Simulation summary

1. Al2PAs (R3m), at 1.5 GPa: GFN1-xTB (tight binding) V/N 21.0 A^3/atom